Ni3Si4 [C2/m], (010) surface, 9.0 Å film by r²SCAN → mean NN distance 2.281 angstrom, vertical distance between the film's topmost and bottommost nuclei 7.240 angstrom, shortest interatomic contact 2.244 angstrom
MoRh2O6(001) surface [P4_2/mnm], 13.5 Å film by r²SCAN → mean NN distance 1.919 angstrom, vertical distance between the film's topmost and bottommost nuclei 11.89 angstrom, shortest interatomic contact 1.800 angstrom